Calculated properties

When Sb2SiZn (P4/mmm) is calculated with vdW-DF, the E_f is 0.48 eV atom⁻¹.

We ran PBEsol on AsBInN (R3m) and found that its E_f is -0.11 eV atom⁻¹.

When O6Pb3S (Cmcm) is calculated with rVV10, the E_f is -1.41 eV atom⁻¹. In experiments on O6Pb3S (P21/m), the formation enthalpy is -334.4 kcal/mol (298 K).

When BeCu2 (Fd-3m) is calculated with PET-OMat-S (machine-learned potential), the E_f is 0.35 eV atom⁻¹.

We ran PBEsol on Cu5In3O4 (Pm) and found that its E_f is -0.45 eV atom⁻¹.

When Ge7C (P3m1) is calculated with PET-OMat-S (machine-learned potential), the E_f is 0.34 eV atom⁻¹.

When LuS2Ta (P-6m2) is calculated with PET-OMAD-S (machine-learned potential), the E_f is -1.03 eV atom⁻¹.

We ran PBEsol on Cu2Sb2Zr (P-3m1) and found that its E_f is -0.24 eV atom⁻¹.

We ran LDA on MoSe4Ti (P-6m2) (remark: doubtful: it includes the strain energy of another functional's geometry) and found that its E_f is -0.84 eV atom⁻¹.

We ran PBE on ordered Pt3Sb0.5As0.5 (I4mm) and found that its E_f is -0.12 eV atom⁻¹.

We ran SCAN on bulk Janus 3R-MoSSe (remark: doubtful: it includes the strain energy of another functional's geometry) and found that its E_f is -0.81 eV atom⁻¹.

When AlNi (Pmmn) is calculated with RPBE (remark: doubtful: it includes the strain energy of another functional's geometry), the E_f is -0.43 eV atom⁻¹. When AlNi (Pm-3m) is measured, the formation enthalpy is -28.1 kcal/mol (298 K).

We ran LDA on Co3Cu3FeW (P-4m2) (remark: doubtful: it includes the strain energy of another functional's geometry) and found that its E_f is 0.15 eV atom⁻¹.

We ran r2SCAN+rVV10 on NiRuSi4 (R-3m) (remark: doubtful: it includes the strain energy of another functional's geometry) and found that its E_f is -0.33 eV atom⁻¹.

When S2SeTe3Zn6 (P31m) is calculated with PBE (remark: doubtful: it includes the strain energy of another functional's geometry), the E_f is -0.55 eV atom⁻¹.

When Cu4MgO5 (I-4m2) is calculated with PBEsol, the E_f is -0.90 eV atom⁻¹.

When 3C-CSi (F-43m) is calculated with PBEsol, the E_f is -0.27 eV atom⁻¹. Experimentally, it has a formation enthalpy of -65.3 kJ/mol, or -0.338 eV/atom (cubic, beta, 298.15 K).

When HfO3TeZr (Pmm2) is calculated with PBE (remark: doubtful: it relaxed to a cell whose proportions differ from the given one's by over 8%), the E_f is -2.62 eV atom⁻¹.

We ran PET-MAD-S 1.6 (machine-learned potential) on MgN2Si (P-6m2) and found that its E_f is 0.36 eV atom⁻¹.

We ran r²SCAN on NZr (P63/mmc) and found that its E_f is -1.95 eV atom⁻¹. Experiment gives NZr (B1, Fm-3m) a formation enthalpy of -365.5 kJ/mol.

We ran LAK on PbSe6SnTi2 (P4/mmm) (remark: doubtful: it includes the strain energy of another functional's geometry) and found that its E_f is -0.51 eV atom⁻¹.

We ran r²SCAN on ordered Sc0.75In0.25N (C2/m) and found that its E_f is -1.62 eV atom⁻¹.

We ran r²SCAN on CN5Nb2Zr4 (P-3m1) (remark: doubtful) and found that its E_f is -1.55 eV atom⁻¹.

We ran SevenNet-0 (machine-learned potential) on Fe2MnNi (P3m1) and found that its E_f is -0.04 eV atom⁻¹.

When ordered Si0.5Ge0.5OS (Cmmm) is calculated with PBE, the E_f is -0.77 eV atom⁻¹.

When Ag2IPbSb (P3m1) is calculated with r2SCAN+rVV10, the E_f is -0.16 eV atom⁻¹.

We ran LDA on Sn2HfS6 (P-3m1) and found that its E_f is -0.95 eV atom⁻¹.

We ran MACE-MPA-0 (machine-learned potential) on NbS4Se4TiW2 (P-6m2) (remark: doubtful: it includes the strain energy of another functional's geometry) and found that its E_f is -0.78 eV atom⁻¹.

We ran PET-OMAD-S (machine-learned potential) on AlTa (P4/mmm) and found that its E_f is -0.23 eV atom⁻¹. When AlTa (phase not stated) is measured, the formation enthalpy is -19.2 kcal/mol (298 K).

We ran PBE on Cl4CuSb (C2/m) (remark: doubtful: it includes the strain energy of another functional's geometry) and found that its E_f is -0.63 eV atom⁻¹.

When ordered NaTa0.5Nb0.5O3 (Fm-3m) is calculated with revTPSS, the E_f is -2.53 eV atom⁻¹.

When PtReTe4 (P2/m) is calculated with rev-vdW-DF2, the E_f is -0.02 eV atom⁻¹.